{"compound": "Al3Mn2Ru", "space_group": "P4/mmm", "method": "SevenNet-l3i5 (machine-learned potential)", "G_VRH [GPa]": 65.12, "isotropic Young's modulus in the Voigt–Reuss–Hill (VRH) scheme [GPa]": 168.0, "second-order elastic constant C11 [GPa]": 185.8, "second-order elastic constant C12 [GPa]": 115.0, "second-order elastic constant C13 [GPa]": 103.4, "second-order elastic constant C33 [GPa]": 186.2}